{"formula": "near-interface N dangling bond with three Ga back bonds for Si₃N₄ on polar-oriented GaN", "case": "1.0 Å into the GaN from interface 2, the N face, (000-1), of GaN against Si3N4, total charge +1, reaction: N-H + H on an anion → bare N + H2", "xc": "hybrid DFT (HSE06)", "remark": "one path at one site in one model; the bonds that change differ from those named; the H2 is bound to the site; a doubtful saddle; no saddle lies above both ends; more than one step, with one saddle converged; a lower spin state wasn't relaxed; not checked against measurements", "energy of the transition state measured from the separated neutral dangling bond, H₂ gas molecule and hole at the top of the GaN valence band [eV]": -0.61}